Calculated properties

## Li3ScTiV3Co5Ge5 (Imm2)
r2SCAN+rVV10 results
largest atomic moment: 1.73 μB
magnetisation: 0.00 T
size of the spin polarisation at Fermi level: 18 %
lead of parallel spins over the best other order: -4 meV per magnetic atom